Calculated properties

trigonal Na₃InCl₆ (space group P3̄1c, #163) by r2SCAN+rVV10 → Na RMS displacement per axis at 0 K 0.075 Å, In RMS displacement per axis at 0 K 0.044 Å, Cl RMS displacement per axis at 0 K 0.065 Å
α-MnS (space group Fm3̄m, #225) by r2SCAN → Mn RMS displacement per axis at 0 K 0.052 Å, S RMS displacement per axis at 0 K 0.052 Å
ekanite (Ca₂ThSi₈O₂₀) by r2SCAN → Ca RMS displacement per axis at 0 K 0.050 Å, Th RMS displacement per axis at 0 K 0.027 Å, Si RMS displacement per axis at 0 K 0.041 Å, O RMS displacement per axis at 0 K 0.063 Å
hexagonal ScFeGe (space group P6̄2m, #189) by r2SCAN → Sc RMS displacement per axis at 0 K 0.046 Å, Fe RMS displacement per axis at 0 K 0.043 Å, Ge RMS displacement per axis at 0 K 0.039 Å
orthorhombic TeO₃ (space group Pnna, #52) by r2SCAN → Te RMS displacement per axis at 0 K 0.030 Å, O RMS displacement per axis at 0 K 0.055 Å
FeSn2(CN)6 (space group P-3) by r2SCAN+rVV10 → Fe RMS displacement per axis at 0 K 0.041 Å, Sn RMS displacement per axis at 0 K 0.042 Å, C RMS displacement per axis at 0 K 0.062 Å, N RMS displacement per axis at 0 K 0.074 Å
cubic LaCr₂Al₂₀ (space group Fd3̄m, #227) by r2SCAN → La RMS displacement per axis at 0 K 0.033 Å, Cr RMS displacement per axis at 0 K 0.040 Å, Al RMS displacement per axis at 0 K 0.056 Å
trigonal Ba₃NiTa₂O₉ (space group P3̄m1, #164) by r2SCAN+U → Ba RMS displacement per axis at 0 K 0.035 Å, Ni RMS displacement per axis at 0 K 0.039 Å, Ta RMS displacement per axis at 0 K 0.026 Å, O RMS displacement per axis at 0 K 0.057 Å